Relaxed structures from a DFT study of V on B's site at the perfect screw dislocation in BN (F-43m)

They can include metastable forms and reference structures, such as a clean host or a free molecule. Learned potentials proposed many of the starting structures, and made any amorphous part.

The defect in the perfect supercell (B287N288V, charge -1, net moment 3 μB), relaxed in r2SCAN:
576
Lattice="13.2641 -12.5055 0 13.2641 12.5055 0 0 0 10.2107" pbc="T T T"
N 13.263 -10.94 0.001
B 14.733 -10.424 0
N 14.73 -8.862 0.001
N 10.315 -8.847 0.001
B 11.788 -8.332 0
B 16.202 -8.345 0
N 7.367 -6.766 0
N 11.785 -6.771 0
N 16.193 -6.784 0.003
B 13.258 -6.253 0.001
B 17.665 -6.27 0.001
B 8.84 -6.247 0
N 8.841 -4.686 0
N 13.256 -4.69 0.001
N 17.629 -4.697 0.022
B 5.895 -4.165 0
B 10.314 -4.167 0
B 14.728 -4.171 0.002
N 5.895 -2.604 0
N 10.316 -2.606 0
N 14.734 -2.608 0
N 23.582 -2.6 0.004
B 2.946 -2.084 0
B 7.368 -2.082 0
B 11.79 -2.086 0
B 16.211 -2.087 0
B 20.633 -2.005 0.005
N 2.946 -0.523 0
N 7.369 -0.522 0
N 11.792 -0.525 -0.001
N 16.211 -0.521 0
N 20.616 -0.452 0.028
N 25.059 -0.514 0.001
B -0.001 0 0.001
B 4.42 -0.001 0
B 8.844 0 -0.001
B 13.266 -0.003 -0.001
B 17.687 0.002 0
B 22.11 0.032 0.003
N 4.418 1.558 0
N 8.845 1.558 0
N 13.268 1.559 -0.001
N 17.685 1.569 0.001
N 22.108 1.589 0.003
B 5.894 2.081 0
B 10.32 2.08 0
B 14.741 2.082 -0.001
B 19.157 2.099 0.002
B 23.582 2.098 0.001
N 5.89 3.636 0.001
N 10.324 3.635 0.002
N 14.742 3.645 0
N 19.157 3.659 0.001
B 7.368 4.167 0.003
B 11.794 4.163 0
B 16.213 4.169 0
B 20.631 4.178 0.001
N 7.364 5.719 0.008
N 11.8 5.723 0.003
N 16.215 5.732 -0.001
B 8.863 6.234 0.029
B 13.267 6.249 0.001
B 17.686 6.256 0
N 13.274 7.812 0.001
N 17.687 7.819 -0.001
B 10.342 8.311 0.043
B 14.74 8.335 -0.001
N 14.74 9.899 0
B 11.787 10.42 0
N 8.97 7.714 0.209
B 12.525 -10.42 1.276
N 12.523 -8.856 1.277
N 16.943 -8.863 1.277
B 9.577 -8.33 1.277
B 13.995 -8.339 1.277
N 9.576 -6.768 1.277
N 13.992 -6.776 1.278
N 18.414 -6.781 1.277
B 11.05 -6.25 1.277
B 15.464 -6.257 1.279
B 6.631 -6.247 1.276
N 6.632 -4.685 1.276
N 11.049 -4.688 1.277
N 15.455 -4.693 1.284
N 19.894 -4.701 1.275
B 8.104 -4.165 1.276
B 12.523 -4.169 1.277
B 16.925 -4.175 1.284
B 21.403 -4.197 1.315
N 3.686 -2.605 1.276
N 8.105 -2.604 1.276
N 12.525 -2.607 1.276
N 16.943 -2.606 1.278
N 21.376 -2.599 1.273
B 5.158 -2.083 1.276
B 9.579 -2.084 1.276
B 14.001 -2.087 1.276
B 18.425 -2.087 1.273
B 22.845 -2.085 1.274
N 0.738 -0.521 1.277
N 5.158 -0.522 1.276
N 9.581 -0.524 1.276
N 14.002 -0.524 1.276
N 18.419 -0.514 1.279
N 22.844 -0.511 1.277
B 2.209 -0.001 1.276
B 6.632 0 1.276
B 11.056 -0.004 1.276
B 15.477 -0.002 1.276
B 19.89 0.03 1.287
B 24.317 0.002 1.276
N 2.208 1.561 1.277
N 6.632 1.558 1.277
N 11.058 1.554 1.276
N 15.477 1.562 1.276
N 19.889 1.588 1.285
N 24.316 1.569 1.277
B 3.682 2.082 1.276
B 8.108 2.08 1.277
B 12.531 2.079 1.276
B 16.95 2.086 1.277
B 21.367 2.099 1.28
N 8.109 3.635 1.279
N 12.534 3.639 1.277
N 16.95 3.65 1.276
N 21.368 3.66 1.278
B 9.592 4.147 1.288
B 5.157 4.165 1.275
B 14.005 4.165 1.276
B 18.421 4.176 1.277
N 9.603 5.68 1.304
N 14.009 5.728 1.277
N 18.423 5.737 1.276
B 6.634 6.244 1.274
B 11.068 6.236 1.288
B 15.478 6.252 1.276
N 11.103 7.807 1.303
N 15.481 7.816 1.276
B 12.547 8.331 1.288
B 16.95 8.339 1.276
N 12.535 9.9 1.278
B 14.002 10.42 1.277
B 19.161 -4.175 2.549
B 20.636 -2.085 2.548
N 13.262 -10.942 2.553
B 14.735 -10.422 2.553
N 10.313 -8.853 2.553
N 14.733 -8.86 2.553
B 11.786 -8.336 2.553
B 16.209 -8.339 2.553
N 7.367 -6.767 2.553
N 11.785 -6.773 2.553
N 16.205 -6.777 2.553
B 13.258 -6.254 2.553
B 17.683 -6.256 2.552
B 8.84 -6.248 2.553
N 8.84 -4.686 2.553
N 13.255 -4.691 2.554
N 17.678 -4.693 2.554
B 5.895 -4.165 2.552
B 10.313 -4.167 2.553
B 14.729 -4.171 2.555
N 5.896 -2.604 2.552
N 10.315 -2.606 2.552
N 14.734 -2.607 2.553
N 19.16 -2.607 2.55
N 23.586 -2.607 2.554
B 2.948 -2.083 2.553
B 7.369 -2.083 2.552
B 11.79 -2.086 2.552
B 16.212 -2.086 2.553
N 2.948 -0.521 2.553
N 7.369 -0.523 2.553
N 11.792 -0.527 2.552
N 16.21 -0.521 2.553
N 20.631 -0.512 2.554
N 25.055 -0.52 2.553
B -0.002 -0.001 2.553
B 4.421 0 2.553
B 8.844 -0.002 2.553
B 13.266 -0.004 2.552
B 17.685 0 2.553
B 22.105 0.003 2.553
N 4.42 1.561 2.553
N 8.846 1.555 2.553
N 13.268 1.557 2.552
N 17.684 1.567 2.554
N 22.105 1.571 2.553
B 5.896 2.083 2.553
B 10.323 2.072 2.555
B 14.741 2.081 2.552
B 19.156 2.096 2.556
B 23.578 2.087 2.553
N 5.895 3.642 2.553
N 10.329 3.623 2.559
N 14.743 3.644 2.552
N 19.156 3.659 2.555
B 7.373 4.163 2.552
B 11.799 4.157 2.555
B 16.214 4.169 2.552
B 20.63 4.177 2.554
N 7.373 5.723 2.555
N 11.807 5.718 2.558
N 16.216 5.732 2.552
B 8.855 6.234 2.561
B 13.275 6.247 2.555
B 17.686 6.257 2.552
N 8.853 7.807 2.59
N 13.286 7.812 2.558
N 17.689 7.819 2.552
B 10.331 8.329 2.562
B 14.748 8.335 2.555
N 14.743 9.9 2.553
B 11.792 10.418 2.552
B 12.524 -10.421 3.829
N 12.523 -8.857 3.829
N 16.946 -8.861 3.829
B 9.576 -8.333 3.829
B 13.997 -8.338 3.829
N 9.576 -6.77 3.829
N 13.995 -6.775 3.829
N 18.42 -6.778 3.829
B 11.049 -6.251 3.829
B 15.471 -6.255 3.829
B 6.631 -6.247 3.829
N 6.632 -4.685 3.829
N 11.048 -4.689 3.829
N 15.468 -4.692 3.829
N 19.895 -4.694 3.829
B 8.104 -4.165 3.829
B 12.521 -4.17 3.829
B 16.948 -4.173 3.829
B 21.379 -4.178 3.829
N 3.687 -2.604 3.829
N 8.105 -2.605 3.829
N 12.525 -2.607 3.829
N 16.947 -2.607 3.829
N 21.371 -2.604 3.829
B 5.159 -2.082 3.829
B 9.579 -2.085 3.829
B 14 -2.086 3.829
B 18.426 -2.088 3.829
B 22.845 -2.087 3.829
N 0.738 -0.521 3.829
N 5.159 -0.521 3.829
N 9.581 -0.526 3.829
N 14.001 -0.524 3.829
N 18.422 -0.52 3.829
N 22.844 -0.518 3.829
B 2.21 0 3.829
B 6.633 0 3.829
B 11.057 -0.007 3.829
B 15.476 -0.002 3.829
B 19.897 0.003 3.829
B 24.316 -0.001 3.829
N 11.06 1.549 3.829
N 2.209 1.562 3.829
N 6.633 1.559 3.829
N 15.476 1.562 3.829
N 19.893 1.572 3.829
N 24.315 1.566 3.829
B 3.683 2.084 3.829
B 8.109 2.08 3.829
B 12.533 2.076 3.829
B 16.949 2.085 3.829
B 21.367 2.09 3.829
N 8.111 3.638 3.829
N 12.538 3.636 3.829
N 16.949 3.65 3.829
N 21.367 3.655 3.829
B 5.159 4.166 3.829
B 9.59 4.153 3.829
B 14.008 4.163 3.829
B 18.421 4.177 3.829
N 9.593 5.713 3.829
N 14.013 5.726 3.829
N 18.422 5.738 3.829
B 6.637 6.248 3.829
B 11.066 6.241 3.829
B 15.482 6.252 3.829
N 11.072 7.808 3.829
N 15.487 7.816 3.829
B 12.541 8.332 3.829
B 16.953 8.339 3.829
N 12.533 9.898 3.829
B 14.003 10.42 3.829
N 13.262 -10.942 5.105
B 14.735 -10.422 5.105
N 10.313 -8.853 5.104
N 14.733 -8.859 5.105
B 11.786 -8.336 5.104
B 16.209 -8.339 5.105
N 7.367 -6.767 5.104
N 11.785 -6.773 5.104
N 16.205 -6.777 5.104
B 13.258 -6.254 5.104
B 17.683 -6.256 5.106
B 8.84 -6.248 5.105
N 8.84 -4.686 5.105
N 13.255 -4.691 5.103
N 17.678 -4.693 5.103
B 5.895 -4.165 5.105
B 10.313 -4.167 5.105
B 14.729 -4.171 5.102
B 19.161 -4.175 5.108
N 5.896 -2.604 5.105
N 10.315 -2.606 5.105
N 14.734 -2.607 5.104
N 19.16 -2.607 5.107
N 23.586 -2.607 5.103
B 2.948 -2.083 5.105
B 7.369 -2.083 5.105
B 11.79 -2.086 5.105
B 16.212 -2.086 5.104
B 20.637 -2.085 5.109
N 2.948 -0.521 5.105
N 7.369 -0.523 5.105
N 11.792 -0.527 5.106
N 16.21 -0.521 5.104
N 20.631 -0.512 5.103
N 25.055 -0.52 5.105
B -0.002 -0.001 5.105
B 4.421 0 5.105
B 8.844 -0.002 5.105
B 13.266 -0.004 5.105
B 17.685 0 5.104
B 22.105 0.003 5.105
N 4.42 1.561 5.105
N 8.846 1.555 5.104
N 13.268 1.557 5.106
N 17.684 1.567 5.104
N 22.105 1.571 5.104
B 5.895 2.083 5.105
B 10.323 2.072 5.103
B 14.741 2.081 5.105
B 19.156 2.096 5.101
B 23.578 2.088 5.105
N 5.895 3.643 5.104
N 10.329 3.624 5.099
N 14.743 3.644 5.106
N 19.156 3.659 5.102
B 7.373 4.164 5.106
B 11.799 4.157 5.102
B 16.214 4.169 5.105
B 20.63 4.177 5.104
N 7.373 5.723 5.103
N 11.807 5.718 5.1
N 16.216 5.732 5.105
B 8.855 6.235 5.097
B 13.275 6.247 5.103
B 17.686 6.257 5.105
N 8.852 7.807 5.069
N 13.286 7.812 5.099
N 17.689 7.819 5.106
B 10.331 8.329 5.096
B 14.748 8.335 5.103
N 14.743 9.9 5.104
B 11.792 10.418 5.105
B 21.402 -4.195 6.346
B 12.525 -10.42 6.381
N 12.523 -8.856 6.381
N 16.943 -8.863 6.381
B 9.577 -8.33 6.38
B 13.995 -8.339 6.38
N 9.576 -6.768 6.381
N 13.992 -6.776 6.38
N 18.414 -6.781 6.381
B 11.05 -6.25 6.381
B 15.464 -6.257 6.379
B 6.631 -6.247 6.381
N 6.632 -4.685 6.381
N 11.049 -4.688 6.381
N 15.455 -4.693 6.374
N 19.894 -4.701 6.383
B 8.104 -4.165 6.381
B 12.523 -4.169 6.38
B 16.926 -4.175 6.373
N 3.686 -2.605 6.381
N 8.105 -2.604 6.381
N 12.525 -2.607 6.381
N 16.943 -2.606 6.379
N 21.376 -2.599 6.384
B 5.158 -2.083 6.381
B 9.579 -2.084 6.381
B 14.001 -2.087 6.381
B 18.425 -2.087 6.384
B 22.845 -2.084 6.383
N 0.738 -0.521 6.38
N 5.158 -0.522 6.381
N 9.581 -0.524 6.382
N 14.002 -0.524 6.381
N 18.419 -0.514 6.378
N 22.844 -0.511 6.381
B 2.209 -0.001 6.381
B 6.632 0 6.381
B 11.056 -0.004 6.382
B 15.477 -0.002 6.381
B 19.889 0.03 6.37
B 24.317 0.002 6.382
N 2.208 1.562 6.381
N 6.632 1.558 6.381
N 11.058 1.554 6.382
N 15.477 1.562 6.381
N 19.889 1.588 6.372
N 24.316 1.569 6.381
B 3.682 2.082 6.381
B 8.108 2.081 6.381
B 12.531 2.079 6.382
B 16.95 2.086 6.381
B 21.367 2.099 6.378
N 8.109 3.635 6.378
N 12.534 3.639 6.381
N 16.95 3.65 6.381
N 21.367 3.66 6.379
B 9.592 4.147 6.37
B 5.157 4.165 6.382
B 14.005 4.165 6.382
B 18.421 4.176 6.38
N 9.603 5.682 6.355
N 14.009 5.728 6.381
N 18.423 5.737 6.381
B 6.634 6.244 6.384
B 11.068 6.236 6.371
B 15.478 6.252 6.382
N 11.102 7.807 6.355
N 15.481 7.816 6.382
B 12.547 8.331 6.37
B 16.95 8.339 6.382
N 12.535 9.9 6.379
B 14.002 10.42 6.381
N 8.968 7.717 7.452
N 17.629 -4.697 7.635
N 20.615 -0.452 7.629
B 8.863 6.235 7.63
B 10.341 8.312 7.616
N 13.263 -10.94 7.657
B 14.733 -10.424 7.657
N 14.73 -8.862 7.657
N 10.315 -8.847 7.657
B 11.788 -8.332 7.657
B 16.202 -8.345 7.657
N 7.367 -6.766 7.657
N 11.785 -6.771 7.657
N 16.193 -6.784 7.655
B 13.258 -6.253 7.657
B 17.665 -6.269 7.656
B 8.841 -6.247 7.657
N 8.841 -4.686 7.658
N 13.256 -4.69 7.657
B 5.895 -4.165 7.658
B 10.314 -4.167 7.658
B 14.728 -4.171 7.655
B 19.101 -4.199 7.66
N 5.895 -2.604 7.658
N 10.316 -2.606 7.658
N 14.734 -2.608 7.657
N 19.157 -2.602 7.663
N 23.582 -2.599 7.653
B 2.946 -2.084 7.658
B 7.368 -2.082 7.658
B 11.79 -2.086 7.658
B 16.211 -2.087 7.657
B 20.633 -2.007 7.651
N 2.946 -0.523 7.657
N 7.369 -0.522 7.658
N 11.792 -0.525 7.658
N 16.211 -0.521 7.657
N 25.059 -0.514 7.656
B -0.001 0 7.657
B 4.419 -0.001 7.657
B 8.844 0 7.658
B 13.266 -0.003 7.658
B 17.687 0.002 7.657
B 22.11 0.032 7.654
N 4.418 1.558 7.657
N 8.845 1.558 7.658
N 13.268 1.559 7.658
N 17.685 1.569 7.657
N 22.108 1.589 7.654
B 5.894 2.082 7.657
B 10.32 2.08 7.658
B 14.741 2.082 7.658
B 19.157 2.099 7.655
B 23.582 2.098 7.657
N 5.89 3.636 7.657
N 10.324 3.635 7.656
N 14.742 3.645 7.658
N 19.157 3.659 7.657
B 7.368 4.167 7.655
B 11.794 4.163 7.657
B 16.213 4.169 7.658
B 20.631 4.178 7.657
N 7.364 5.72 7.65
N 11.8 5.723 7.655
N 16.215 5.732 7.658
B 13.267 6.249 7.657
B 17.686 6.256 7.658
N 13.274 7.812 7.657
N 17.687 7.819 7.658
B 14.74 8.335 7.658
N 14.74 9.899 7.658
B 11.787 10.42 7.657
B 12.529 -10.412 8.934
N 12.526 -8.851 8.934
N 16.932 -8.877 8.934
B 9.578 -8.328 8.934
B 13.996 -8.337 8.934
N 9.577 -6.767 8.934
N 13.992 -6.775 8.934
N 18.378 -6.827 8.934
B 15.463 -6.258 8.934
B 19.858 -6.276 8.935
B 6.631 -6.247 8.934
B 11.05 -6.249 8.934
N 19.63 -4.803 8.935
N 6.632 -4.685 8.934
N 11.049 -4.688 8.934
N 15.456 -4.694 8.934
B 8.105 -4.165 8.934
B 12.523 -4.169 8.934
B 16.925 -4.174 8.934
V 21.347 -4.094 8.938
N 3.685 -2.605 8.934
N 8.105 -2.604 8.934
N 12.525 -2.607 8.934
N 16.942 -2.607 8.934
N 21.378 -2.256 8.932
B 5.157 -2.083 8.934
B 9.579 -2.083 8.934
B 14.001 -2.087 8.934
B 18.424 -2.085 8.934
B 22.855 -2.013 8.934
N 0.736 -0.523 8.934
N 5.157 -0.522 8.934
N 9.581 -0.523 8.934
N 14.002 -0.524 8.934
N 18.421 -0.512 8.934
N 22.88 -0.451 8.934
B 2.207 -0.003 8.934
B 6.632 0.001 8.934
B 11.056 -0.003 8.934
B 15.477 -0.002 8.934
B 19.891 0.032 8.934
B 24.33 0.03 8.934
N 2.204 1.557 8.934
N 6.632 1.559 8.934
N 11.057 1.556 8.934
N 15.477 1.562 8.934
N 19.891 1.588 8.934
N 24.327 1.587 8.934
B 3.676 2.076 8.934
B 8.107 2.085 8.934
B 12.53 2.08 8.934
B 16.95 2.086 8.934
B 21.369 2.101 8.934
N 8.107 3.642 8.934
N 12.533 3.641 8.934
N 16.95 3.65 8.934
N 21.368 3.661 8.934
B 5.138 4.147 8.934
B 9.586 4.166 8.934
B 14.004 4.166 8.934
B 18.421 4.176 8.934
N 9.593 5.72 8.934
N 14.006 5.728 8.934
N 18.422 5.737 8.934
B 11.056 6.245 8.934
B 15.476 6.252 8.934
N 11.061 7.805 8.934
N 15.48 7.815 8.934
B 12.527 8.331 8.934
B 16.949 8.338 8.934
N 12.528 9.898 8.934
B 13.998 10.418 8.934
B 19.099 -4.2 10.209
N 19.158 -2.602 10.205
